Simulation summary

La2PtAu in Amm2, #38 | BEEF-vdW | cell volume per atom 27.4 Å³/atom
ZnC2N2S2 in C2/m | BEEF-vdW | cell volume per atom 18.9 Å³/atom